Calculated properties

At the HSE06 level, Li5CuO4(100) (P-1, No. 2) (film thickness 9.9 Å) shows a specific surface energy of 0.58 J m-2.